Simulation summary

magnesium niobate (MgNb2O6) (C2/m, No. 12) by MS0 => hole mass (harmonic mean over directions) 2.468 m_e
Li2TlAsS4 (I-42m) by PET-MAD-S 1.6 (machine-learned potential) => volume 22.7 Å³/atom
calcium titanate-type magnesium aluminate, +0.75% axial strain in the [100] direction by r2SCAN => longest distance from O to its first shell of neighbours 2.019 Å, mean transverse strain -0.091 %
BaSr2Pb3Se6 (C2/m) by HSE06 => formation energy -1.42 eV/atom
Ag1 In1 Se1 Sn1 Te3 (P1, No. 1) by r2SCAN => computed smallest direct gap 0.946 eV
Hf2RhAg3 intermetallic (P4mm, No. 99) by MACE-MPA-0 (machine-learned potential) => lowest optical phonon at the zone centre (negative if imaginary) 65.71 cm⁻¹
S2 Se2 Sn1 V1 (Pm, No. 6), under 6 GPa pressure by HSE06+D3(BJ) => density of states within about 0.2 eV of the Fermi level 0.221 states/eV per atom, spin polarisation near the Fermi level 41.69 %, largest spin moment on one atom 1.601 μB
Cd4 S3 Se2 Zn1 (R3m, No. 160) by PBEsol => elastic Debye temperature 217.8 K
AsB3O6 (C2) by PBE0 => computed smallest direct gap 7.238 eV
lutetium silver oxide LuAgO (P4/nmm, No. 129) by WC => volume 16.9 Å³/atom
Cl1 H1 Lu1 (R-3m, No. 166) by LDA (VWN) => density of states within about 0.2 eV of the Fermi level 0.151 states/eV per atom
Mn9Co2Pt intermetallic (P-3m1, No. 164) by PET-OMat-S (machine-learned potential) => formation energy -0.11 eV/atom